DFT results

1. amorphous In-Ga-Zn-O (In:Ga:Zn = 1:3:2), O atom (bonded to 1 In and 2 Ga at 1.84 to 2.15 Å), sample 3, generated by quenching, no defect introduced: HSE06 on r²SCAN geometries (remark: such values missed their lab check; a learned potential made the glass) quadrupole coupling C_Q of ¹⁷O 5.35 MHz
2. amorphous In-Ga-Zn-O (In:Ga:Zn = 4:2:3), O atom (bonded to 2 In and 1 Ga; 3.51 Å from the defect) at an O vacancy (charge 0; the missing O was bonded to 2 In and 1 Ga; nearest metals Ga at 1.6 Å, In at 1.8 Å, In at 1.9 Å, In at 3.1 Å and Ga at 3.3 Å): r2SCAN (remark: such values missed their lab check; a learned potential made the glass) quadrupole coupling C_Q of ¹⁷O 4.91 MHz, field-gradient asymmetry η 0.23